First-principles data

crystal, symmetry, theory, remark, Ag2HgO4–Au2HgO4 mixing energy (I41/a endmembers as reference) [meV atom⁻¹]
Ag3AuHg2O8, P-1, HSE06, doubtful: it includes the strain energy of another functional's geometry, -2.561
triclinic Ag1 Au3 Hg2 O8, "P-1, No. 2", HSE06, doubtful: it includes the strain energy of another functional's geometry, -2.760